At the r2SCAN+rVV10 level, C12H12N4O7 (space group P21) shows a computed least direct gap of 2.29 eV.